First-principles data

Compound, Space group, Case, experiment, Method, Remark, Result
L12 FePd3, -, -, "ordered moment = 2.73 μB (Cu3Au type, for Fe, 300 K, neutron diffraction and magnetization)", GGA-PBE, -, mean density of states in a window of roughly ±0.2 eV centred on E_F 0.915 states/eV per atom; Fermi-surface average of v_F 2.941 10⁵ m/s; spin polarization P close to the Fermi level -50.33 %; maximum site-projected spin moment 3.292 μ_B; Drude plasma energy ħω_p averaged over directions 5.387 eV; directionally averaged resistivity–mean free path product 12.36 10⁻¹⁶ Ω m²
SiC, #194, -, "SiC (3C, F-43m): smallest direct gap = 6.0 eV (298 K)", GFN1-xTB (tight binding), -, calculated lowest direct band-gap energy E_dir 4.149 eV
LiCo3Fe3Ge4, #160, -, -, PET-OMat-S (machine-learned potential), without LO-TO splitting, top zone-centre optical mode 471 cm⁻¹
KAgO, #194, -, -, GGA-PBEsol, -, formation energy from the elements -0.49 eV atom⁻¹
Ta2NbN3, #155, -, -, DFT-LDA, -, volume per atom 10.4 Å^3/atom
Zr4CdAlC2, #187, +0.75% equibiaxial strain in (0001), -, PET-OMAD-S (machine-learned potential), -, strain energy E_s 1.416 meV/atom; average in-plane stress (σ_xx + σ_yy)/2 (tensile > 0) 1.740 GPa
CuScAsCl, #160, -, -, PBE+D3(BJ), -, volume per atom 22.1 Å^3/atom
In2PSb, #156, -, -, GGA-PBEsol, doubtful, mean density of states in a window of roughly ±0.2 eV centred on E_F 0.056 states/eV per atom
Fe2Ni, #164, -, -, r²SCAN, -, mean density of states in a window of roughly ±0.2 eV centred on E_F 0.839 states/eV per atom; Fermi-surface average of v_F 3.508 10⁵ m/s; spin polarization P close to the Fermi level -68.94 %; maximum site-projected spin moment 2.776 μ_B
TiNb3Rh6Al2, #164, -, -, PET-OMat-S (machine-learned potential), -, elastic constant C44 4.96 GPa; Hill-averaged Poisson ratio 0.457
TaNbN2, Imm2, -, -, r²SCAN, -, calculated band gap E_g 0.60 eV
InSe, -, freestanding sheet, -, PBE0@PBE, -, VBM depth below vacuum 6.17 eV